## isolated slab with 6 metal-atom layers built from bulk P21/c HfO2 in the (-111) orientation, clean film with 2 Dy on the Hf sublattice and 1 O vacancy per cell (A = 44 Å²), Dy in the cation layer nearest the vacuum
PBEsol on r2SCAN+rVV10 geometries results
remark: not checked against measurements
solution energy (taking up bixbyite Dy2O3 and giving off monoclinic HfO2): -0.352 eV per Dy
change in vacuum-level offset upon doping (face nearer the dopants minus far face): -1.05 eV